Calculated properties

When Amm2 KNbO3(010) on I-42d CuInS2(110) is calculated with r2SCAN+rVV10 with HSE06 band edges, the valence-band offset (film minus the substrate) is -2.65 eV and the conduction-band offset (film minus the substrate) is -0.549 eV.